Computed values

Within scalar-relativistic r2SCAN, an isolated pair of neutral Na and Mo atoms (lowest electronic state found, positive if the Mo end is positive) is found to have a dipole at 1.8 Å internuclear separation of -1.71 D, a dipole at 2 Å internuclear separation of -1.35 D, a dipole at 2.2 Å internuclear separation of -1.32 D, a dipole at 2.4 Å internuclear separation of -1.47 D and a dipole at 2.6 Å internuclear separation of -1.70 D.
Within scalar-relativistic r2SCAN, an isolated neutral Sb–Pb atom pair (lowest state found, positive when the dipole vector (− to +) points toward Pb) is found to have a dipole at 0.4 Å internuclear separation of -1.97 D, a dipole at 0.45 Å internuclear separation of 0.58 D, a dipole at 0.5 Å internuclear separation of 0.67 D, a dipole at 0.6 Å internuclear separation of 0.22 D, a dipole at 0.7 Å internuclear separation of -0.49 D and a dipole at 0.8 Å internuclear separation of 0.46 D.
gaseous GeCl3(dmae) (dmae: 2-dimethylaminoethoxo) was studied in PBE0-D3(BJ), where its electric dipole moment equals 7.07 D, its highest occupied molecular orbital (HOMO) energy equals -8.16 eV, its calculated HOMO-LUMO energy gap equals 6.51 eV, its vibrational zero-point energy equals 396.9 kJ/mol, its standard absolute molar entropy, 298 K equals 471 J/(mol K) and its harmonic ν̃ of the most intense IR band equals 1145 cm^-1.
Within ωB97X-D3(BJ), gaseous Pt(NH2NH)(CH3)(cod) (cod: 1,5-cyclooctadiene) is found to have a dipole moment μ of 2.05 D.